cubic La₂ScMg (Fm-3m, no. 225) | anisotropic Eliashberg theory in PBEsol | anisotropic Eliashberg Tc: 2.7 K
Cd3In (Pm-3m) | anisotropic Eliashberg theory in PBEsol | anisotropic Eliashberg Tc: 1.2 K
Tc2Os (P63/mmc) | anisotropic Eliashberg theory in PBEsol | anisotropic Eliashberg Tc: 4.9 K
tetragonal Zr₄CN₃ (P4/mmm, no. 123) | anisotropic Eliashberg theory in PBEsol | anisotropic Eliashberg Tc: 6.5 K
B2 CaPd | anisotropic Eliashberg theory in PBEsol | anisotropic Eliashberg Tc: 0.0 K
trigonal Li₅Pd₄ (P-3m1, no. 164) | anisotropic Eliashberg theory in PBEsol | anisotropic Eliashberg Tc: 0.0 K
cubic OsBe₂ (Fd-3m, no. 227) | anisotropic Eliashberg theory in PBEsol | anisotropic Eliashberg Tc: 2.1 K; vs experimental value: OsBe2 (P63/mmc): superconducting temperature 3.07 K
hexagonal ZrBeSi (P6₃/mmc, no. 194) | anisotropic Eliashberg theory in PBEsol | anisotropic Eliashberg Tc: 0.0 K